Simulation summary

[transition-state theory on optB88-vdW//r2SCAN+rVV10] Mo(110) (clean surface), hexanethiol adsorbed, in-plane cell area 1.12 nm², pressure of the gas 10 Pa (remark: not checked against measurements): log10(equilibrium coverage) of the molecularly adsorbed species at 250 °C, as a fraction of sites and with reactions neglected = 0.0